Calculated properties

We ran PBEsol on Y2MnCoPb2 (P-4m2) and found that its D(E_F) is 0.753 states/eV per atom, its spin polarization near the Fermi level is 30.57 % and its largest on-site spin moment is 3.337 μB. We ran LDA on TiMo (Cmmm, no. 65) (at 16 GPa) and found that its D(E_F) is 0.932 states/eV per atom and its average Fermi velocity is 5.598 10⁵ m/s. When TaNbGe₂Si₂ (Cm, no. 8) is calculated with WC, the D(E_F) is 0.286 states/eV per atom. We ran PBE+D3(BJ) on Cu₂Ga₂SSe₃ (P3m1, no. 156) (remark: doubtful) and found that its D(E_F) is 0.523 states/eV per atom. When SnSSe (P-3m1) is calculated with vdW-DF-cx, the D(E_F) is 0.410 states/eV per atom. We ran WC on hexagonal PtSn (-2% uniaxial strain along [11-20]) and found that its D(E_F) is 0.391 states/eV per atom and its average Fermi velocity is 9.484 10⁵ m/s. We ran r2SCAN on Ni₂GeSi (P2₁/m, no. 11) (at 8 GPa) and found that its D(E_F) is 0.234 states/eV per atom. We ran PBE on NiPdSi₂ (P2₁, no. 4) (at 12 GPa) and found that its D(E_F) is 0.234 states/eV per atom. When simple cubic Ge (Pm-3m) is calculated with optB88-vdW, the D(E_F) is 0.509 states/eV per atom and the single-crystal elastic constant C44 is 11.01 GPa. When MoReTe4 (P-6m2) is calculated with r2SCAN, the D(E_F) is 0.360 states/eV per atom, the spin polarization near the Fermi level is 81.30 % and the largest on-site spin moment is 0.849 μB. When HfReS2Se2 (P3m1) is calculated with LDA (VWN), the D(E_F) is 0.601 states/eV per atom. When Ti₃Zn (Pm3̄m, no. 221) is calculated with PBEsol, the D(E_F) is 0.957 states/eV per atom and the average Fermi velocity is 1.992 10⁵ m/s. We ran rSCAN on Ag₂Ga (P6̄2m, no. 189) (remark: doubtful) and found that its D(E_F) is 0.348 states/eV per atom. When WVS₂Se₂ (P3m1, no. 156) is calculated with PBE+D3(BJ), the D(E_F) is 0.244 states/eV per atom, the spin polarization near the Fermi level is -57.14 % and the largest on-site spin moment is 0.658 μB. We ran PBEsol on CaZrSi₂ (Amm2, no. 38) (-1% biaxial strain in the (001) plane) and found that its D(E_F) is 0.465 states/eV per atom, its average Fermi velocity is 4.133 10⁵ m/s, its energy relative to the unstrained structure is 2.934 meV atom⁻¹ and its average in-plane stress (σ_xx + σ_yy)/2 (tensile > 0) is -2.487 GPa. When Ta2NbSi6 (C222) is calculated with WC, the D(E_F) is 0.351 states/eV per atom.